Simulation summary

## Cd2HgS3 (space group I-4m2, tetragonal), +2% (001) biaxial strain
PET-OMat-S+D3(BJ) (machine-learned potential) results
remark: without LO-TO splitting
highest phonon wavenumber at q = 0 (without LO–TO splitting): 270 cm⁻¹

## cubic Rb3Bi (space group Fm-3m, cubic), -1.6% strain applied along the [110] axis
RPBE results
electronic density of states near the Fermi level (within about 0.2 eV): 0.046 states/eV per atom
strain energy: 0.427 meV per atom
tension-positive uniaxial stress: -0.185 GPa